crystal, case, functional, remark, energy of the 0/-1 charge transition level above the valence-band maximum of silicon [eV]
regular Si-Si bond with added N near the interface of Si4O5N2 on Si(001), "within non-crystalline Si4O5N2, 0.1 Å from interface no. 2", r²SCAN, one site in one model; the defect moves or rebonds away from this site; the same calculation in HSE06 missed its lab check, 0.43